[DD-r2SCANH] rhombohedral CrFrSe₂ in R3̄m: calculated VBM–CBM gap = 1.6 eV
[LDA (VWN)] Ag2SnCl6 in R-3, -3% biaxial strain in the (0001) plane: calculated VBM–CBM gap = 1.6 eV
[DFT-r2SCAN] cubic FePd₇ in Fm3̄m, biaxial ε_∥ = +1.5%, (110) plane: calculated VBM–CBM gap = 0.0 eV
[PBEsol+DMFT] orthorhombic Hf₃Ir₂Nb₃ in Pmm2: calculated VBM–CBM gap = 0.0 eV
[r2SCAN+rVV10] cubic AlOSc₃ in Pm3̄m: calculated VBM–CBM gap = 0.0 eV
[HSE12s] In2HfBr2I4 in C2/m, -1.5% biaxial strain in the (100) plane: calculated VBM–CBM gap = 2.7 eV
[HISS] trigonal CGaMoRe in P3̄m1: calculated VBM–CBM gap = 0.0 eV
[DFT-HSE06] cubic Cu₂NiTi in F4̄3m: calculated VBM–CBM gap = 0.0 eV
[DFT-PBEsol] rhombohedral BiHfMg₂O₆ in R3, (0001)-plane biaxial strain: +2.4%, cell clamped out of plane: calculated VBM–CBM gap = 0.0 eV
[GLLB-SC] spinel Ga₂O₄Zn in Fd3̄m, uniaxial strain ∥ [001]: -0.8%: calculated VBM–CBM gap = 4.7 eV
[HSE06+D3(BJ)] C6H2B2Cl2Se4 in P-1, -3% biaxial strain in the (001) plane, other dimensions held: calculated VBM–CBM gap = 3.8 eV
[DFT (LDA)] ZrNbTa2Ge2 in P4mm: calculated VBM–CBM gap = 0.0 eV
[r2SCAN+SOC] orthorhombic Nb₂NiPt in Pmm2, at 2 GPa: calculated VBM–CBM gap = 0.0 eV
[GW (G0W0 from HSE06)] tetragonal CdPbRb₂Te₄ in P4/nbm: calculated VBM–CBM gap = 0.9 eV
[AM05] orthorhombic AgCa₂Cu₃Ni₆ in Imm2: calculated VBM–CBM gap = 0.0 eV
[HSE06+D3] cubic Kr in Fm3̄m, at 3 GPa: calculated VBM–CBM gap = 8.9 eV; vs experiment: Kr (solid, Fm-3m) at ambient pressure: band gap = 11.61 eV